Al (Fm-3m), adsorbed atomic Cl on the (111) surface, unreconstructed, with the B step (close-packed, with a triangular microfacet), on the vicinal (332) surface with terraces 13.1 Å wide, one Cl per 8.5 Å of step, with Cl in the terrace's middle, bonded to 2 Al of the terrace; PBEsol; height h above the ideal (unrelaxed) terrace: 2.16 Å; shortest Cl-Al interatomic distance: 2.47 Å
Ca on W's site in free-standing monolayer 2H-WS2; rev-vdW-DF2 (remark: a lower bound, as the guest's own compounds aren't counted; not checked against measurements); E_f (q = 0, W-rich, μ_Ca = μ(fcc Ca)): 2.62 eV; E_f (q = 0, S-rich, μ_Ca = μ(fcc Ca)): 0.13 eV
4H-silicon carbide (P6_3mc, No. 186), S at the C position neighboring a vacant Si site, 4H polytype, charge +1, spin 3/2, on the hexagonal site of Si and the quasi-cubic site of C, about Cs symmetry, nucleus: S with 3 Si at 2.19 to 2.20 Å, part of the defect, 3.01 Å from the atom with the most spin; r²SCAN on HSE06 geometries (remark: a state with opposed spins is lower; the ground state is unsure; the isotropic part lacks core polarization); ³³S Fermi contact hyperfine coupling: 30.0 MHz; b(³³S) [A∥ = a + 2b]: 2.52 MHz
tetragonal rutile tin dioxide, Ga at the Sn position neighboring Nb at the Sn position, ground-state structure at each charge state q; HSEsol (remark: not checked against measurements); defect relaxation volume for q = 0: -6.5 Å3; biaxial strain coefficient of the formation energy, (001) plane, tensile strain positive, charge state q = 0: 74 meV/%; formation energy change per unit tensile strain under [100] uniaxial stress, defect charge 0: 15 meV/%
amorphous In-Ga oxide (In:Ga = 1:2), Ga atom (bonded to 5 O at 1.84 to 2.21 Å), defect-free, quenched sample 5; HSE06 on r²SCAN geometries (remark: such values missed their lab check; a learned potential made the glass); ⁷¹Ga C_Q: 17.4 MHz
bare β-Si3N4(0001), surface Si atom (bonded to 3 N, and to N of the adsorbate; 0.2 Å below the adsorbate-free surface's top heavy atom; one of 2 alike) beside intact adsorbed Ta(NtBu)(NEt2)3, coverage 0.67 per nm²; HSE06 ΔSCF on r²SCAN+rVV10 geometries (remark: its lab check passed, but had no case like this; the surface is metastable, as it has a lower form); Si 2p3/2 binding energy (referenced to the vacuum level of the adsorbate-free surface, calibrated to one measured line): 106.79 eV; XPS chemical shift of Si 2p3/2 from the substrate component: -0.02 eV
H interstitial in amorphous In-Zn-O (In:Zn = 1:3), simulation cell of 153 atoms, sample ID 4; HSE06 + transition-state theory with r²SCAN prefactors (remark: a learned potential made the glass; the activation energy is too high, to judge by measurements); log10 of the diffusion pre-exponential factor D0 in cm²/s, charge state +1, 100 to 400 °C: -1.4
the product complex of the gas-phase ligand exchange RhCl3 + BBr3 → RhBrCl2 + BBr2Cl, singlet; ωB97X-D3(BJ); r(B–Cl) for the bond made in the reaction: 1.75 Å; Mayer bond order of the new B–Cl bond made by the reaction: 1.31